DFT results

When the reaction N(CH3)2* → CH3NCH2* + H* on Al/Cu-terminated η2-CuAl(001) (axes b < c < a) is calculated with harmonic transition-state theory on rev-vdW-DF2 (remark: this method missed its lab check on barriers; the barrier may be too low, as DFT didn't follow the whole path), the lg(k$_{fwd}$/s⁻¹) at 200 °C is 5.5, the lg(k$_{fwd}$/s⁻¹) at 300 °C is 6.9, the lg(k$_{fwd}$/s⁻¹) at 400 °C is 7.8 and the log10 k$_{b}$ (s⁻¹ per site, unit coverages) at 300 °C is 7.1.

When a metal with a share of the trapped electrons at an O vacancy holding one H (charge -1; with two electrons trapped on metals) in amorphous oxide with a metal composition of In:Ga:Zn = 2:1:2 is calculated with LAK ΔSCF on r2SCAN geometries (remark: not checked against measurements; a learned potential made the glass; most sites may ionize in a larger cell; some sites include a lasting rearrangement of the glass; most sites are probably less stable than at charge +1), the site-to-site variation (1σ) in the Zn 2p core-level shift across the 5 sites where the atom in question is Zn is 0.41 eV.

We ran optB88-vdW//rev-vdW-DF2 on RuCl2(CO)3 adsorbed on Ru(0001) precovered with 23.9 B per nm² (1.59 nm² cell) (remark: the same calculation in rev-vdW-DF2 missed its lab check on clean surfaces; an adsorbed state may be short-lived; it may split as it lands; the search may have missed a lower arrangement of the layer; the clean surface's cell may differ in width) and found that its ΔΔE_ads vs. clean surface (positive = weaker binding) is 1.94 eV.

When the reaction SiBr2Cl2* → SiBr2Cl* + Cl* on Si-terminated ZrSi2(021) (axes c < a < b) is calculated with harmonic transition-state theory on rev-vdW-DF2 (remark: this method missed its lab check on barriers; DFT didn't follow the whole path), the lg(k$_{fwd}$/s⁻¹) at 200 °C is 10.6, the lg(k$_{fwd}$/s⁻¹) at 300 °C is 10.9, the lg(k$_{fwd}$/s⁻¹) at 400 °C is 11.1, the log10 k$_{b}$ (s⁻¹ per site, unit coverages) at 300 °C is -4.1 and the common logarithm of the reaction probability per molecule striking the surface from the gas at 300 °C is -2.5.

When a CaTiO$_{3}$-based perovskite alloy with 3 Nd on the Ca sublattice and 3 Al on the Ti sublattice per 8 formula units (single stress-free SQS cell, P1, axes a$_{pc}$ ≤ b$_{pc}$ ≤ c$_{pc}$) is calculated with DFT-PBEsol (remark: not checked against measurements; the perovskite cell's tilts and polarity may come from its cation order), the average bond angle at the anions bridging octahedra is 157.2 ° and the maximum deviation of the cell angles from 90° is 0.4 °.

When the reaction Zn-O + NH3 → Zn-NH2 + H-O of one molecule with one Zn-O bond in amorphous ZnSnO3 (at one 1.92 Å bond picked for a low transition state, with the attacked Zn bonded to 4 O, and the leaving O to 2 Zn and 1 Sn at angles of 123° and 125° to the bond, with the molecule beside it, before it reacts) is calculated with r2SCAN+rVV10 (remark: a learned potential made the glass; other bonds change too), the Bader atomic charge Q of the attacked zinc centre is 1.29 e, the Bader charge q(O) of the leaving atom is -1.28 e, the Bader charge of the molecule-derived N is -1.39 e and the QTAIM charge of the transferred H atom is 0.47 e.

When the reaction O-H* + AlMeCl2 → O-AlCl2* + CH4 (first ligand exchange) on hydroxylated α-Al2O3(0001), with 15.3 bridging OH per nm² (1.37 nm² cell) is calculated with transition-state theory on r2SCAN+rVV10 (remark: this method missed its lab check on barriers), the log10(k$_{f}$/s⁻¹) at 100 °C starting from the adsorbed pre-reaction complex is 4.4, the log10(k$_{f}$/s⁻¹) at 200 °C starting from the adsorbed pre-reaction complex is 6.4, the log10(k$_{f}$/s⁻¹) at 300 °C starting from the adsorbed pre-reaction complex is 7.6 and the log10(k$_{f}$/s⁻¹) at 400 °C starting from the adsorbed pre-reaction complex is 8.5.

We ran HSE06-D3(BJ)//r2SCAN+rVV10 on the etch step (*CH2)2(*O)SiF + HF(g) + NH3(g) → (*CH2)2SiF2 + *OH + NH3(g) (HF breaking the Si-O back bond, with NH3 as the proton's relay; CH2 in place of two of the site's O neighbours) on (101) surface of α-cristobalite SiO$_{2}$ with a single-silanol density of 4.9 nm⁻² (lateral cell size: 1.63 nm²) (remark: not checked against measurements) and found that its coadsorption energy E$_{coads}$ of both reactant molecules (negative = bound) is -1.49 eV, its reaction energy ΔE$_{r}$ (free reactants → free products) is 0.04 eV, its reaction energy ΔE at the most favourable site found (isolated reactants to isolated products) is -0.04 eV and its E(adsorbed products) − E(separated reactants) is -0.44 eV.

We ran HSE06 on r2SCAN+rVV10 geometries on cation–anion codoped Pca2₁ ZrO$_{2}$ (Sc on 6.25% of cation sites, H on 3.12% of anion sites) (fully relaxed, single Zr$_{30}$Sc$_{2}$O$_{62}$H$_{2}$ SQS) (remark: not checked against measurements) and found that its computed energy band gap (counting any defect levels) is 5.4 eV.

We ran r2SCAN+rVV10 on the reaction TiCl4 → TiCl3* + Cl* (dissociative adsorption) on bare m-HfO$_{2}$($\bar{1}$11) (computational cell spanning 1.31 nm^2) and found that its change in the supercell dipole normal to the surface (positive outward), products adsorbed vs. before the step is -0.41 e Å.

When a nitrogen-on-oxygen substitution neighboring a titanium-on-zirconium substitution in monoclinic ZrO$_{2}$ (charge +2, spin 1/2, on the O site with 3 Zr at a mean 2.09 Å, about C1 symmetry, nucleus: Zr with 6 O at 2.05 to 2.27 Å and 1 N at 2.37 Å, 2.37 Å from the atom with the most spin) is calculated with DFT-HSE06, the local spin population from Voronoi analysis is -0.004 electrons, the net s-electron spin within the atom's projector augmented-wave sphere is -0.001 electrons and the d contribution to the site's PAW-sphere spin magnetisation is -0.004 electrons.

We ran rev-vdW-DF2 on the reaction SiH3CH3* → SiH2CH3* + H* on Ni-terminated δ-Ni2Si(100) (axes b < a < c) precovered with 5.7 CO per nm² (1.05 nm² cell) (remark: this method missed its lab check on clean surfaces' barriers; the layer rearranges into a higher form than its reference, and a lower one may exist; no saddle was found on the path) and found that its forward barrier on the proposed reaction coordinate, measured from the adsorbed reactant is 0.05 eV, its proposed-path E$_{max}$ relative to infinitely separated product adsorbates is 0.01 eV, its energy of the highest point on the proposed path relative to the gas-phase reactant is -1.33 eV and its highest energy along the proposed pathway minus the clean-surface value, both relative to the gas phase is 0.28 eV.

We ran B3LYP-D4/C-PCM with no outer waters on the neutral complex [Ge(C$_{6}$H$_{4}$NO$_{2}$)(OH)$_{3}$(H$_{2}$O)] in water (distorted octahedral, singlet, ligand bound by 1 carboxyl O and 1 ring N; ligand, in any protonation state: picolinate) and found that its highest harmonic vibrational frequency is 3816 cm-1.

We ran DFT-PBEsol on the band of the bend of OH bonded to Ga (the lower in wavenumber of 2 such; one mode per cell) at the reacting site before the step O-H* + MoO2Cl2 → O-MoO2Cl* + HCl on a-InGaZnO$_{4}$ (6.9 OH/nm²) (slab model with a cell area of 1.2 nm²) (remark: not checked against measurements; one small patch, and a learned potential made the glass) and found that its out-of-plane IR intensity per cell is 23 km/mol.

We ran DFT-HSE06 on a titanium-on-aluminum substitution neighboring an yttrium-on-aluminum substitution in AlN (charge 0, spin 1/2, about Cs symmetry, nucleus: Al with 4 N at 1.87 to 1.90 Å, 3.17 Å from the atom with the most spin, mean of 2 alike) (remark: the isotropic part lacks core polarization) and found that its smallest-magnitude principal component of A(²⁷Al) is 12.6 MHz, its principal ²⁷Al hyperfine coupling of second-largest magnitude is 13.0 MHz and its ²⁷Al principal hyperfine constant A$_{ii}$ (largest in magnitude) is 16.3 MHz.

We ran HISS on an arsenic substitutional neighboring a zinc substitutional in Si (overall spin moment 1 μB when the defect charge is 0, 0 μB when it is -1) (remark: such values missed their lab check) and found that its vertical photoluminescence energy for electron capture at charge 0 is 0.75 eV, its vertical photoionization energy for electron emission from charge state -1 is 1.12 eV, its E$_{em}$ for hole capture at q = -1 (vertical, if radiative) is 0.30 eV and its vertical absorption energy for exciting a valence band electron to the defect at charge 0 is 0.67 eV.